Calculated properties

## the reaction Cu(iPr-amd)* → Cu* + iPr-amd* on Al-terminated θ-CuAl2(001) precovered with 1.1 iPr-amd per nm², 1.83 nm² cell, iPr-amd: N,N'-diisopropylacetamidinate
optB88-vdW//rev-vdW-DF2 results
remark: the same calculation in rev-vdW-DF2 missed its lab check on clean surfaces' barriers; the barrier may be too high, as the path starts above the reactants' lowest state; the saddle has no imaginary mode on a rigid slab; the surface itself rearranges; the layer rearranges into a higher form than its reference, and a lower one may exist
activation barrier from the adsorbed reactant: 1.01 eV
energy of the transition state relative to the gas-phase reactant: -3.66 eV
energy of the transition state less that on the clean surface, both relative to the gas: 0.20 eV

## reaction Ti(N(CH3)2)2Cl2* → Ti(CH3NCH2)(N(CH3)2)Cl2* + H* on Si-terminated C54-TiSi2(111) precovered with 8.8 Cl per nm², in-plane cell area 1.36 nm²
optB88-vdW//rev-vdW-DF2 results
remark: the same calculation in rev-vdW-DF2 missed its lab check on clean surfaces' barriers; the surface itself rearranges; the layer rearranges into a lower form than its reference; the barrier may be too high, as the path starts above the reactants' lowest state; counts from the reactant's rearranged layer; the top may be too high, as its layer is in a higher form than the reactant's; the search may have missed a lower arrangement of the layer; may include a further rebuilding of the surface
activation barrier from the adsorbed reactant: 1.50 eV

## SiCl4(a) → SiCl3(a) + Cl(a) on the Rh(100) facet
RPBE//rev-vdW-DF2 results
remark: the saddle is mainly another motion than the bond's breaking; further bonds break past the saddle; the reactant is unbound in this method, so this means little
activation barrier from the adsorbed reactant: 0.32 eV

## SiH2I2(ads) → SiH2I(ads) + I(ads) on NbSi2(10-12) (Si termination, F precoverage 16.3 nm⁻²), in-plane cell area 1.53 nm²
r2SCAN+rVV10//rev-vdW-DF2 results
remark: the same calculation in rev-vdW-DF2 missed its lab check on clean surfaces' barriers; the surface itself rearranges; it may split as it lands; the layer has a lower arrangement that the search missed; the layer rearranges into a higher form than its reference, and a lower one may exist; may include a further rebuilding of the surface; only an estimate, as no saddle converged
activation barrier from the adsorbed reactant: 2.44 eV

## SiH3N(CH3)2* → SiH2N(CH3)2* + H* step on Si-terminated CoSi2(111) at a PF3 precoverage of 1.8 nm⁻², in-plane cell area 1.12 nm²
rev-vdW-DF2 results
remark: this method missed its lab check on clean surfaces' barriers
activation barrier from the adsorbed reactant: 0.46 eV

## N2* dissociation to 2 N* on Ir(100)
RPBE//rev-vdW-DF2 results
activation barrier from the adsorbed reactant: 1.52 eV
energy of the transition state relative to the gas-phase reactant: 1.25 eV

## reaction Mo((CH3)3CN)2Cl2* → Mo(CH3C(CH2)(CH3)N)((CH3)3CN)Cl2* + H* on Mo(110) precovered with 11.4 H per nm², in-plane cell area 1.75 nm²
optB88-vdW//rev-vdW-DF2 results
remark: the same calculation in rev-vdW-DF2 missed its lab check on clean surfaces' barriers
activation barrier from the adsorbed reactant: 0.85 eV
energy of the transition state relative to the gas-phase reactant: -3.40 eV
energy of the transition state less that on the clean surface, both relative to the gas: 1.33 eV

## AlH3I* dissociation to AlH3* + I* on the (110) face of Al-terminated D0₂₃ (ZrAl3-type) ZrAl3
rev-vdW-DF2 results
remark: this method missed its lab check
activation barrier from the adsorbed reactant: 0.06 eV

## the reaction CCCHCHCC* → CHCHCC* + C2* on Si/Ti-terminated Ti5Si3(0001)
r2SCAN+rVV10//rev-vdW-DF2 results
remark: the same calculation in rev-vdW-DF2 missed its lab check; run without spin, with rev-vdW-DF2's change with spin added; the program warned about an electronic state
activation barrier from the adsorbed reactant: 1.16 eV

## Ru(0001): BH2OC(CF3)(CHC(CF3)(O))* -> BHOC(CF3)(CHC(CF3)(O))* + H*
rev-vdW-DF2 results
remark: this method missed its lab check; a lower, chelated state may have been missed; DFT didn't follow the whole path
activation barrier from the adsorbed reactant: 0.08 eV

## reaction HfH(NH2)CpCl2* → HfH(NH2)Cl2* + (Cp)* on Hf/N-terminated HfN(100)
RPBE//rev-vdW-DF2 results
activation barrier from the adsorbed reactant: 1.01 eV

## the reaction CH2CCHCC* → CHCCHCC* + H* on Al-terminated NiAl(100)
RPBE//rev-vdW-DF2 results
activation barrier from the adsorbed reactant: 0.80 eV